DFT results

r2SCAN meta-GGA gives thortveitite-type magnesium pyroarsenate an EFG tensor eigenvalue V_zz for Mg of 1.24 ×10²¹ V/m², a quadrupole asymmetry parameter for magnesium of 0.31, a Mg quadrupolar coupling magnitude of 5.98 MHz, a Mg NQR frequency ν_NQR (highest line) of 1.76 MHz, an EFG tensor eigenvalue V_zz for As of 16.5 ×10²¹ V/m² and a quadrupole asymmetry parameter for arsenic of 0.05. r2SCAN meta-GGA gives Hf₇AuC₅ (Cmcm, No. 63) a closest Hf–C contact distance of 2.21 Å and a closest Hf–Au contact distance of 2.70 Å.